Crystal, Symmetry, Case, Theory, Remark, E_vac − E_CBM [eV], measured
SnPb2STe2 (11-20) surface, P-3m1, 4.4 Å slab, DFT (r2SCAN), -, 3.3, -
SiSn (001) surface, P4_322, "hydrogen-terminated film, 11.9 Å thick", WC, -, 3.8, -
Zr3TiS8, -, sheet, DFT (LDA), -, 5.9, -
Ga2In2P3As (11-20) surface, P3m1, 4.0 Å slab, r²SCAN+D3(BJ), -, 3.7, -
InSiTe3, P-31m, "free-standing 2D crystal, 1-layer-thick film", rev-vdW-DF2, -, 4.6, -
Ga2InAsSb2 (010) surface, Cm, 4.3 Å slab, DFT (PBEsol), -, 3.8, -
LaLi3As2, -, "(10-10)-cut slab, t ≈ 11 Å, outermost Li atoms replaced with Ag", HSEsol, -, 4.5, -
SnAuScS2Se (010) surface, Cmcm, 7.0 Å slab, DFT (PBEsol), -, 3.9, -
CaP4 (010) surface, P2_1/c, 12.9 Å slab, HISS, -, 3.4, -
Bi2ZnO6 (10-11) surface, P-31m, 9.7 Å slab, hybrid DFT (HSE06), -, 6.9, -
scheelite VLuO4 (101) surface, -, 13.5 Å slab, DFT (PBEsol), -, 3.4, -
RhKCs2F6 (110) surface, Fm-3m, 12.7 Å slab, DFT (r2SCAN), -, 2.5, -
SrAg2Te2, P-3m1, "(11-20) surface, 6.9 Å film", vdW-DF-C09, -, 3.0, -
Mn2MgCl6, C2/m, "free-standing 2D crystal, 2-layer", hybrid DFT (HSE06), not the ground state, 3.1, -
ZnSb2 (001) surface, P2_1/c, 8.6 Å slab, DFT (r2SCAN), -, 3.8, -
GaCdNO (110) surface, Pca2_1, 8.9 Å slab, DFT (PBEsol), -, 4.7, -
KAuBr3, C2/m, "(100) surface, 16.2 Å film", DFT (r2SCAN), -, 5.1, -
ZnCd2MgS4 (11-20) surface, R3m, 6.0 Å slab, DFT (r2SCAN), -, 3.6, -
MoWS3Se, Pmc2_1, "free-standing 2D crystal, 3-layer", DFT (LDA), doubtful, 5.0, -
AuAsTe, Cm, "(010) surface, 6.0 Å film", HSE03+SOC, -, 4.9, -
SnCdCl6 (10-10) surface, R-3, 9.0 Å slab, revTPSS, -, 5.8, -
Ga2SeS, Pm, "free-standing 2D crystal, 1-layer-thick film", rVV10, -, 4.3, -
InCsBr3 (110) surface, Fm-3m, 12.1 Å slab, HISS, -, 4.3, -
Mg2SeTe (110) surface, P4/mmm, 8.6 Å slab, DFT (PBEsol), -, 4.1, -
InZnNO (100) surface, Pca2_1, 11.7 Å slab, HISS, -, 4.3, -
HgSe, Pmmn, "(100) surface, 4.3 Å film", HISS+SOC, -, 3.9, -
AgCl, R3m, "(11-20) surface, 8.4 Å film", TASK, -, 3.8, AgCl (Fm-3m): electron affinity 3 eV
hexagonal Gd2O3, P-3m1, "(0001) surface, 5.8 Å film", DFT (PBEsol), -, 2.9, Gd2O3 (Ia-3): electron affinity 2.5 eV
SrHN (010) surface, Pnma, 9.7 Å slab, vdW-DF-cx, -, 2.0, -
Pb2SSe (110) surface, I4_1/amd, 10.6 Å slab, HISS+SOC, -, 4.8, -
In5S7 (110) surface, C2/m, 7.2 Å slab, PBEsol+D3(BJ), -, 4.8, -
PbLi2O3, -, "(010)-cut slab, t ≈ 14 Å, outermost Pb atoms replaced with Sn", vdW-DF-cx, -, 4.8, -